formula	space group	system	functional	remark	result	measured
InAlTe3	R3m	substitutional germanium on the aluminum site (Ge_Al), substituted fraction x = 1/7	MACE-MPA-0 (machine-learned potential)	doubtful: it includes the strain energy of another functional's geometry	substitution energy 0.5 eV	-
YMn3Al2Ga2O12	C2/m	-	PBEsol	not the ground state	bulk modulus 218 GPa	-
Sr2Ag2ZrS5	C2/m	(010) surface, 7.7 Å film	HISS	-	calculated band gap 3.3 eV	-
Pb2CdS3	Cmcm	(001) surface plane, 5.8 Å thick film	r2SCAN+SOC	doubtful: it includes the strain energy of another functional's geometry	surface energy 0.1 J/m²	-
Nb	-	-	r2SCAN	-	lattice constant a 3.302 Å	a = 3.3 Å (bcc, 273 K)
ZrCuGa	Pnma	substitutional manganese on the copper site (Mn_Cu), substituted fraction x = 1/8	r2SCAN	doubtful	net spin moment of the cell 1.487 μB	-
Fe6CoPt	P4/mmm	-	PBEsol	-	formation energy 0.0 eV per atom	-
Ag6P2TeS7	Pm	-	PBEsol	-	volume 21 Å³ per atom	-
C15 TiCo2	-	substitutional beryllium on the cobalt site (Be_Co), 6.25% Be doping	r2SCAN	-	density of states within about 0.4 eV of the Fermi level 1.276 states/eV per atom	-
Hf2Ta3VC6	C2/m	neutral C vacancy (next to 3 Hf and 3 Ta), 36-atom cell	r2SCAN+rVV10+SOC	-	density of states within about 0.4 eV of the Fermi level 0.306 states/eV per atom	-
Mg3ZnS3Te	Pm	-	PBEsol	-	volume 24 Å³ per atom	-
CrTi2ZrN4	P4/mmm	substitutional hafnium on the zirconium site (Hf_Zr), substituted fraction x = 1/4	OFR2	-	density of states within about 0.4 eV of the Fermi level 0.413 states/eV per atom; spin polarisation near the Fermi level 0.89 %; net spin moment of the cell 9.546 μB; largest spin moment on one atom 2.569 μB	-